First-principles data

In-Zn-O in the amorphous phase (In:Zn at. ratio 1:3), O atom (bonded to 4 Zn; 3.75 Å from the defect) at an O vacancy holding two H (charge +2; as one H on metal and a hydroxyl; the missing O was bonded to 1 In and 3 Zn; nearest metals Zn at 1.9 Å, Zn at 1.9 Å, In at 2.4 Å, Zn at 2.5 Å and Zn at 3.0 Å) by r2SCAN (remark: not checked against measurements; a learned potential made the glass; without the cell's charged background, about 0.2 eV higher per unit of positive charge; with the core hole its sign may differ) → initial-state O 1s core-level shift (CLS) from the mean O binding energy in the defect-free film 0.09 eV, ΔEB(O 1s, initial state) with respect to the same site in the defect-free cell -0.01 eV
Cl-covered Si(100)-p(2×1) with all dimers doubly occupied (one Cl per dimer Si), O atom (in Cl2MoO2; bonded to Mo) of reacted MoO2Cl2 (turned into Cl3MoO2 (with Cl from the slab, on Si)), adsorbate coverage of 0.85 per nm² by PBEsol ΔSCF on r²SCAN+rVV10 geometries (remark: not checked against measurements; other products may be lower; less sure, as electrons probably drifted into a level that the hole pulls down) → O 1s XPS chemical shift referenced to the O atom bonded to Mo in the free MoO2Cl2 molecule -1.72 eV